First-principles data

We ran r2SCAN meta-GGA on monoclinic Si₄GeCSn₂ (space group Pm) (remark: doubtful: the cell and its end members may not have kept one structure) and found that its energy of mixing from Si2GeSn and Si2CSn in the P2/m structure is 65.55 meV/atom.